First-principles data

a-GaZnO (Ga:Zn = 1:5), O atom (bonded to 4 Zn; 3.97 Å from the defect) at interstitial H (charge -1; as a hydroxyl; nearest metals Zn at 2.4 Å, Zn at 2.4 Å, Zn at 2.6 Å, Zn at 2.6 Å and Zn at 3.3 Å) by r2SCAN (remark: not checked against measurements; a learned potential made the glass; it may ionize in a larger cell; metals trap two of the electrons, and in HSE06 such forms are almost never as stable as charge +1; includes a lasting rearrangement of the glass; without the cell's charged background, about 0.2 eV higher per unit of positive charge; with the core hole its sign may differ) -> initial-state O 1s core-level binding energy shift relative to the O average in the defect-free film -0.32 eV, initial-state ΔBE(O 1s) vs. the same atom without the defect -0.12 eV
amorphous multicomponent oxide with In, Ga and Zn cations in a mole ratio of 3:1:2, O atom (bonded to 1 In, 1 Ga and 1 Zn; 2.71 Å from the defect) at an O vacancy holding one H (charge -1; as H on metal; the missing O was bonded to 1 In, 1 Ga and 2 Zn; nearest metals Zn at 1.9 Å, Ga at 1.9 Å, Zn at 2.4 Å, In at 3.2 Å and Ga at 3.4 Å) by r2SCAN (remark: not checked against measurements; a learned potential made the glass; it may ionize in a larger cell; metals trap two of the electrons, and in HSE06 such forms are almost never as stable as charge +1; without the cell's charged background, about 0.2 eV higher per unit of positive charge; with the core hole its sign may differ) -> initial-state O 1s core-level binding energy shift relative to the O average in the defect-free film 0.25 eV, initial-state ΔBE(O 1s) vs. the same atom without the defect 0.10 eV